[PBEsol+U] SrV2O6 (space group C2/m), (010) surface, 3.6 Å film (remark: doubtful: it includes the strain energy of another functional's geometry): surface formation energy = 0.5 J/m2
[MACE-MPA-0 (machine-learned potential)] NbFe4Pt5(101) (space group P4/mmm, no. 123), 10.8 Å film: surface formation energy = 2.1 J/m2
[PET-OMAD-S (machine-learned potential)] Mg2Y3In(110) (space group P4/mmm, no. 123), 10.6 Å film: surface formation energy = 0.9 J/m2
[DFT-PBEsol] TiNi5Cu2(100) (space group I4/mmm, no. 139), 9.0 Å film: surface formation energy = 2.5 J/m2
[DFT (LDA)] CsPSSe2(110) (space group Immm, no. 71), 22.7 Å film (remark: doubtful: it includes the strain energy of another functional's geometry): surface formation energy = 0.1 J/m2
[r2SCAN+D3(BJ)] Zr4N3(100) (space group I4/mmm, no. 139), 6.8 Å film: surface formation energy = 1.9 J/m2
[hybrid DFT (HSE06)] FrZnBi(11-20) (space group P-6m2, no. 187), 9.4 Å film (remark: doubtful: it includes the strain energy of another functional's geometry): surface formation energy = 0.2 J/m2
[DFT (r2SCAN)] Ti4TaCo5(101) (space group P4/mmm, no. 123), 11.4 Å film: surface formation energy = 2.8 J/m2